Computed values

According to LDA, 3R-stacked bilayer WSe2 (AbA BcB) (sites lettered from the bottom, anions in capitals) (remark: not checked against measurements) has a valence band maximum with respect to the top-surface vacuum level of -5.252 eV and a conduction-band minimum (CBM) measured from the upper-surface vacuum level of -3.954 eV.
At the HSE06 on r2SCAN+rVV10 geometries level, 5-layer WS2 with AbA BcB CaC AbA BcB stacking (sites lettered from the bottom, anions in capitals) (remark: not checked against measurements) shows a VB edge position at Γ relative to E_vac on the upper side of -5.604 eV, a VBM weight on layer 1 from the bottom of 2 %, a VBM weight on layer 2 from the bottom of 12 %, a VBM weight on layer 3 from the bottom of 33 %, a VBM weight on layer 4 from the bottom of 40 % and a VBM weight on layer 5 from the bottom of 14 %.
At the optB86b-vdW level, 4-layer MoS2 with AbA BcB AbA BcB stacking (sites lettered from the bottom, anions in capitals) (remark: not checked against measurements) shows a valence band maximum with respect to the top-surface vacuum level of -5.546 eV and a conduction-band minimum (CBM) measured from the upper-surface vacuum level of -4.523 eV.
At the LDA level, a parallel bilayer of MoSe2 in AbA BcB stacking (at -4% biaxial strain, sites lettered from the bottom, anions in capitals) (remark: not checked against measurements) shows a valence band maximum with respect to the top-surface vacuum level of -5.412 eV and a conduction-band minimum (CBM) measured from the upper-surface vacuum level of -4.314 eV.
According to HSE06 on r2SCAN+rVV10 geometries, a 5-layer stack of BN in Ab Bc Ca Ac Ca stacking (sites lettered from the bottom, anions in capitals) (remark: not checked against measurements) has a VB edge position at K relative to E_vac on the upper side of -6.392 eV, a VBM weight on layer 1 from the bottom of 100 %, a VBM weight on layer 2 from the bottom of 0.00 %, a VBM weight on layer 3 from the bottom of 0.00 %, a VBM weight on layer 4 from the bottom of 0.00 % and a VBM weight on layer 5 from the bottom of 0.00 %.